- Al<sub>4</sub>PtIr<sub>3</sub> in P4/mmm, no. 123, (110) facet, film thickness 4.1 Å: hybrid DFT (HSE06) workfunction 4.94 eV
- CuAu<sub>2</sub>Ta in P4mm, no. 99: DFT (PBEsol) incompressibility 187 GPa